DFT results

TM run on orthorhombic LaMn₂Si₂N [Cmmm], +1% [100] uniaxial strain, lateral dimensions fixed finished: magnetization M = 0.00 μB/atom
DD-r2SCANH run on rhombohedral NaSc₂AsO₆ [R3] finished: calculated electronic band gap = 6.30 eV